Calculated properties

a wurtzite GaN(0001) capacitor with shorted MoSi2(110) electrodes (8 cation planes thick, tetragonal MoSi2 strained to fit the film, single domain) was studied in RPBE on r²SCAN+rVV10 geometries (remark: the same calculation in r2SCAN+rVV10 missed its lab check; the electrode is strained by up to 5.8%; an electrode reconstructed; an interface reacted; includes any change in the interface's bonding), where its Φ_n(P away from electrode) − Φ_n(P toward electrode) equals -0.59 eV. Within a collision-limit estimate on ωB97M(2)//PBE0-D3(BJ) with Lindemann falloff, the gas-phase reaction CH3CH2NHCH3 → CH3CH2NH + CH3 (remark: not checked against measurements) is found to have a decadic logarithm of the maximum rate coefficient in s⁻¹ at 300 °C in 100 Pa of N2 of -12.8. tetragonal LaIr2Si2 in I4/mmm, No. 139 (r2SCAN structure) was studied in r²SCAN + spin-orbit coupling + Boltzmann transport with a constant relaxation time (remark: the same calculation in r2SCAN missed its lab check on Hall coefficients for a constant mean free path; so anisotropic that a polycrystal's value can lie far from the mean), where its low-field ordinary Hall constant at 295 K for a field applied along the a direction (positive if hole-like) equals 4.63 ×10⁻¹⁰ m³/C, its R_H (ordinary, B → 0, B ∥ c, T = 295 K, negative if electron-like) equals 3.36 ×10⁻¹⁰ m³/C and its direction-averaged ordinary low-field Hall coefficient R_H at 295 K (negative for electrons) equals 4.21 ×10⁻¹⁰ m³/C. Within r2SCAN meta-GGA, Ga-site Al (Al_Ga) in β-gallium oxide (tetrahedral Ga site, neutral) is found to have an off-center displacement of Al of 0.00 Å. Within RPBE//rev-vdW-DF2, the dissociation of adsorbed CH3CHC into adsorbed CH2CHC and H on Ni/Si-terminated NiSi(010) (b < a < c setting) (remark: not checked against measurements) is found to have a reaction energy at infinite separation of the adsorbed species of -0.02 eV. Al randomly substituted for Ti in tetragonal titanium aluminide (TiAl) in P4/mmm, No. 123 (11.8 per 100 lattice sites, or 24% of the Ti sites) was studied in DFT (PBEsol), where its root mean square deviation (RMSD) of atomic positions from the lattice sites equals 0.07 Å and its largest principal strain against the perfect crystal at equal volume (in any cell, uncertain by up to 2 points) equals 0.4 %. In on Hf's site next to interstitial H in monoclinic HfO2 in P21/c (charge 0, C1 symmetry, local vibrational mode: the 2nd highest of 2, a bend or wag of H across its bond to O) was studied in RPBE at r²SCAN's lattice, where its ω_harm equals 902 cm⁻¹. Within optB88-vdW//rev-vdW-DF2, Br adatom on Si-terminated Mo5Si3(110) (remark: the same calculation in rev-vdW-DF2 missed its lab check) is found to have a ΔE_ads (negative for stable adsorption) of -3.47 eV and a reaction energy of formation from gaseous HBr and gaseous H2 of -1.84 eV. Within r²SCAN with HSE06 band edges + a hydrogenic model with r²SCAN's band mass, Ga-site Zr (Zr_Ga) in rhombohedral indium gallium zinc oxide (ZnInGaO4) in R3m, No. 160 (in the growth that favours it most, with chemical potentials relative to the elements of -5.1 eV for Zr and -0.8 eV for Ga) (remark: not checked against measurements) is found to have an energy of formation for net charge 0 with the electron chemical potential at the VBM of 1.15 eV. Within optB88-vdW//rev-vdW-DF2, the elementary reaction Ru(acac)3(ads) → Ru(acac)2(ads) + acac(ads) on the Ru(10-11) surface (acac: acetylacetonate) (remark: the same calculation in rev-vdW-DF2 missed its lab check) is found to have a TS energy vs. gas-phase reactant of -4.88 eV. Within transition-state theory on rev-vdW-DF2//r²SCAN+rVV10, tetrakis(dimethylamido)hafnium adsorbed on a full inhibitor layer of (dimethylamino)trimethylsilane (bound by SiMe3(NMe2) + H* → SiC3H9* + C2H7N; 2.7 per nm²) on a-Al2O3 with an OH site density of 7.2 sites/nm² (1.11 nm² cell, gas at 10 Pa) (remark: not checked against measurements; one patch of a glass that a learned potential made; the slab has a lower form; with estimated vibrations) is found to have a common logarithm of the fraction of sites occupied by the intact molecule at equilibrium at 250 °C, disregarding reactions of -9.5. The Au interstitial (Au_i) in silicon (Si) (net spin 1 μB at charge 0 and 0 μB at charge -1, in a metastable form at charge -1) was studied in r2SCAN meta-GGA (remark: one charge is never the lowest (negative U); one charge would lose its carrier to a band; such energies were too low in their lab check), where its vertical emission energy for radiative hole capture at charge state -1 equals 0.77 eV. An O atom (bonded to 2 In and 1 Ga; 3.00 Å from the defect) at an O vacancy holding two H (charge +2; as one H on metal and a hydroxyl; the missing O was bonded to 2 In and 1 Ga; nearest metals Ga at 1.9 Å, In at 2.1 Å, In at 2.2 Å, Ga at 3.2 Å and Ga at 3.2 Å) in amorphous In-Ga-Zn-O (In:Ga:Zn = 1:3:2) was studied in r2SCAN meta-GGA (remark: such values missed their lab check; a learned potential made the glass), where its ¹⁷O quadrupole coupling C_Q (eQV_zz/h) equals 5.70 MHz and its η (EFG) equals 0.81. A Zn atom (bonded to 4 O at 1.89 to 2.12 Å) in amorphous In-Ga-Zn-O (In:Ga:Zn = 4:2:3) (defect-free, quenched sample 3) was studied in r2SCAN meta-GGA (remark: such values missed their lab check; a learned potential made the glass), where its ⁶⁷Zn quadrupolar coupling constant C_Q equals -26.8 MHz and its η (EFG) equals 0.78. Within RPBE ΔSCF on r²SCAN+rVV10 geometries, an N atom (bonded to H, N and C, and to W of the surface) of intact adsorbed 1,2,4-triazole on clean (110) surface of tungsten (coverage 0.88 per nm²) (remark: its lab check passed, but had no case like this) is found to have a N 1s core-electron binding energy (CEBE) from E_F on a scale anchored to one measured line of 400.54 eV. Within ωB97M-V//ωB97X-D3(BJ), gaseous Rh(CO)(PF3) (name: carbonyl(trifluorophosphine)rhodium) (remark: not checked against measurements) is found to have an adiabatic ionization energy (AIE) of 7.56 eV, an electron affinity (vertical) of 1.49 eV and an adiabatic electron affinity of 2.11 eV. Si2H6 adsorbed on bare Ni(111) (coverage 1.20 per nm², intact) was studied in r²SCAN+rVV10 (remark: partly dissociated, with a bond stretched by over 18%; at best metastable, as a reacted form is lower in r2SCAN+rVV10), where its work function shift upon adsorption equals -0.64 eV and its unsigned net spin moment of the adsorbate by Hirshfeld population analysis equals 0.09 μ_B. An O atom (bonded to 2 In and 2 Ga; 2.72 Å from the defect) at an O vacancy (charge +2; the missing O was bonded to 2 In and 2 Ga; nearest metals In at 2.1 Å, Ga at 2.4 Å, Ga at 2.5 Å, In at 2.5 Å and Ga at 3.6 Å) in amorphous In-Ga-O with In:Ga = 1:2 was studied in LAK on r²SCAN geometries (remark: such values missed their lab check; a learned potential made the glass), where its ¹⁷O quadrupole coupling C_Q (eQV_zz/h) equals 2.51 MHz. L12 Al3Lu(111) with 8.3 O atoms per nm², deposited at random and annealed (mean of 2 samples, 120 Å² surface cell) was studied in r2SCAN meta-GGA (remark: not checked against measurements), where its k∥-conserving fraction of electron reflection equals 0.37 and its fraction of electrons undergoing interband reflection equals 0.41. The reaction RuCp2 → Ru(C5H5)* + C5H5* (RuCp2 = bis(cyclopentadienyl)ruthenium) on bare copper(111) (0.88 nm² cell, gas at 10 Pa) was studied in transition-state theory on rev-vdW-DF2//r²SCAN+rVV10 (remark: this method missed its lab check on sticking probabilities; the saddle may be that of another motion; with estimated vibrations), where its log10 of the rate constant from the adsorbed state in s⁻¹ at 250 °C equals -12.2. Within LDA on r²SCAN+rVV10 geometries, wurtzite AlN, 180° DW, (11-20) wall plane, V_N at the wall (the armchair inversion boundary, charge +1, one defect per 107 Å² of wall, wall moving held flat) (remark: not checked against measurements) is found to have a domain-wall motion barrier without the defect, for the same wall area of 1.946 eV. Within r²SCAN-D4//ωB97X-D3(BJ), the gas-phase dipolar dissociation e⁻ + CH3OO → O2⁻ + CH3⁺ + e⁻ (parent molecule: methylperoxyl radical) (remark: not checked against measurements) is found to have an E_th (thermochemical, 0 K) of 11.00 eV. Within r2SCAN meta-GGA, an O atom (bonded to 1 In and 4 Zn; to 1 In and 3 Zn without the defect; 2.86 Å from the defect) at an O vacancy holding one H (charge +1; as H on metal; the missing O was bonded to 1 In and 3 Zn; nearest metals Zn at 1.9 Å, In at 1.9 Å, Zn at 2.1 Å, Zn at 2.6 Å and Zn at 3.3 Å) in amorphous In-Zn oxide (In:Zn = 1:1) (remark: such values missed their lab check; a learned potential made the glass) is found to have a ¹⁷O quadrupole coupling C_Q (eQV_zz/h) of -2.32 MHz and a η (EFG) of 0.82. Tetrakis(dimethylamido)hafnium adsorbed on amorphous Si3N4 with 4.3 NH2 and 4.3 NH per 100 Å² of surface (1.16 nm² cell, gas at 10 Pa) was studied in transition-state theory on HSE06-D3(BJ)//r²SCAN+rVV10 (remark: not checked against measurements; one patch of a glass that a learned potential made; the adsorbed molecule has a nearly broken bond; the slab has a lower form), where its common logarithm of the fraction of sites occupied by the intact molecule at equilibrium at 250 °C, disregarding reactions equals -8.0.